Simulation summary

When the etch step (*Ge)2(*GeH)GeH + H2O(g) + H2O(g) → (*Ge)2(*GeH)Ge(OH) + H2(g) + H2O(g) (H2O replacing H, with a second H2O as the proton's relay) on H-terminated Ge(100)-(2×1) (one H per dimer atom) (simulation cell of 1.28 nm²) is calculated with r2SCAN+rVV10 (remark: its k-points omit Γ, so the gap may be too wide), the vacuum-referenced highest occupied eigenvalue of the slab prior to the step is -4.92 eV, the E_LUMO − E_vac of the slab before reaction is -3.54 eV and the E_HOMO of the reacted slab (E_vac = 0, any gas product removed) is -4.94 eV.

We ran RPBE + transition-state theory with r2SCAN vibrations on Al₃Y (P6₃/mmc) (exactly stoichiometric) (remark: the same calculation in r2SCAN missed its lab check on diffusion in compounds; a lower path may exist) and found that its Ea of the formula-unit net-transport diffusivity (not tracer) at 300 °C, ⊥ c is 4.89 eV, its log10 of the mass-transport (not tracer) diffusion coefficient of whole formula units in cm²/s at 100 °C in the basal plane is -63.1, its log10 of the mass-transport (not tracer) diffusion coefficient of whole formula units in cm²/s at 300 °C in the basal plane is -40.1 and its log10 of the mass-transport (not tracer) diffusion coefficient of whole formula units in cm²/s at 400 °C in the basal plane is -33.7.

When an isolated pair of neutral Li and Kr atoms (lowest electronic state found, spin-unrestricted) is calculated with scalar-relativistic r2SCAN, the total spin squared ⟨S²⟩ at an interatomic distance of 1.4 Å is 0.75, the total spin squared ⟨S²⟩ at an interatomic distance of 1.5 Å is 0.75, the total spin squared ⟨S²⟩ at an interatomic distance of 1.6 Å is 0.75, the total spin squared ⟨S²⟩ at an interatomic distance of 1.8 Å is 0.75, the total spin squared ⟨S²⟩ at an interatomic distance of 2 Å is 0.75 and the total spin squared ⟨S²⟩ at an interatomic distance of 2.2 Å is 0.75.

When the reaction Ge2H6(g) → GeH3* + GeH3* (dissociative adsorption) at the two atoms of one dimer (bare Ge and bare Ge) on otherwise H-saturated Si(001)(2×1) (A = 2.36 nm² per surface cell) is calculated with ωB97M-V//r2SCAN+rVV10 (remark: not checked against measurements), the E_ads before reaction (negative = bound) is -0.58 eV and the energy of the product relative to the separated reactants is -2.38 eV.

When the atomic O adsorbate on the CoAl (110) facet terminated by both Al and Co (1.5 × 10¹⁴ O atoms/cm², lowest-energy position) is calculated with RPBE on rescaled rev-vdW-DF2 geometries (remark: the same calculation in rev-vdW-DF2 missed its lab check on pure metals), the energy change on adsorbing one oxygen atom from gaseous H₂O, leaving H₂ in the gas phase (negative if energy is released) is -0.44 eV.

We ran RPBE + a Boltzmann size-effect model on iridium (Ir) (orientation-averaged, single crystal, diffuse surface scattering (p = 0)) (remark: not checked against measurements) and found that its ρ(295 K) of a square wire, w = h = 5 nm is 12.4 uOhm cm, its ρ(295 K) of a square wire, w = h = 10 nm is 8.60 uOhm cm, its ρ(295 K) of a square wire, w = h = 20 nm is 6.72 uOhm cm and its ρ(295 K) of a square wire, w = h = 50 nm is 5.65 uOhm cm.

When an O atom (bonded to 2 Si at 1.61 to 1.64 Å with an angle of 128°; 1.7 Å into the amorphous SiO2 from the Si/SiO2 interface at the channel's lower face) in a stack of Al₂O₃/SiO₂ on a (001)-oriented silicon substrate is calculated with HSE06 (remark: one small model of the interface), the IAO atomic charge of oxygen in the electronic ground state is -0.92 e.

When initially bare a-InGaZnO₄ with 6.0 HF adsorbed per nm² (surface area of 1.16 nm² per cell) is calculated with RPBE//r2SCAN+rVV10 (remark: a rebuilt layer, which a real surface needn't reach; one patch of a glass that a learned potential made), the ΔV_vac relative to the unmodified surface, referenced to the bulk-like potential in the slab interior is -0.77 eV.